Calculated properties

| Crystal | Space group | Theory | Mean atomic volume [A^3/atom] |
|---|---|---|---|
| Mn₂RhAg | P4/mmm | r2SCAN meta-GGA | 15.1 |